Calculated properties

| compound | symmetry | system | method | remark | result |
|---|---|---|---|---|---|
| Ga2 O7 Si2 | P2_1/c, No. 14 | aluminum substituting for silicon, Δμ at the growth limit of lowest defect ΔHf | r2SCAN with HSE06 band edges | - | E_f(q = 0, EF = E_VBM) 2.21 eV; E_f(q = -1, EF = E_VBM) 3.83 eV |
| ordered Mg0.8Zn0.2Se | R3m, No. 160 | hydrogen interstitial defect, Δμ at the growth limit of lowest defect ΔHf | r2SCAN+rVV10 with HSE06 band edges | - | E_f(q = +1, EF = E_VBM) 0.59 eV; E_f(q = 0, EF = E_VBM) 2.71 eV; E_f(q = -1, EF = E_VBM) 3.79 eV |
| Sb2 Se3 | C2/m, No. 12 | native antimony interstitial, Δμ at the growth limit of lowest defect ΔHf | r2SCAN+rVV10 with HSE06 band edges | further charges may be stable | E_f(q = +3, EF = E_VBM) -0.07 eV; E_f(q = +2, EF = E_VBM) 0.74 eV |
| rock-salt PbTe | - | native lead interstitial, Δμ at the growth limit of lowest defect ΔHf | r2SCAN+rVV10 with HSE06 band edges | - | E_f(q = +4, EF = E_VBM) 0.79 eV; E_f(q = +3, EF = E_VBM) 0.64 eV; E_f(q = +2, EF = E_VBM) 0.50 eV; E_f(q = 0, EF = E_VBM) 2.60 eV |
| SrLaAgSe2S | Cmcm | Ag vacancy, in the growth that favours it most | r2SCAN+rVV10 with HSE06 band edges | - | E_f(q = +1, EF = E_VBM) 0.59 eV; E_f(q = 0, EF = E_VBM) 0.99 eV; E_f(q = -1, EF = E_VBM) 1.50 eV |
| epsilon-Bi2O3 | - | lead substituting for bismuth, Δμ at the growth limit of lowest defect ΔHf | r2SCAN with HSE06 band edges | further charges may be stable | E_f(q = +1, EF = E_VBM) 0.33 eV; E_f(q = -1, EF = E_VBM) 2.04 eV |
| Na1 O8 Pr1 Se2 | P-1, No. 2 | fluorine substituting for oxygen, Wyckoff position 2i (0.44, 0.41, 0.18), chemical potentials set by the decomposition products | r2SCAN with HSE06 band edges | - | E_f(q = +1, EF = E_VBM) -1.09 eV; E_f(q = 0, EF = E_VBM) 1.64 eV; E_f(q = -1, EF = E_VBM) 4.54 eV |
| Ag1 Cu1 Ga2 Se2 Te2 | C2, No. 5 | strontium substituting for silver, Δμ at the growth limit of lowest defect ΔHf | r2SCAN+rVV10 with HSE06 band edges | - | E_f(q = +1, EF = E_VBM) 1.21 eV; E_f(q = 0, EF = E_VBM) 2.39 eV; E_f(q = -1, EF = E_VBM) 3.73 eV |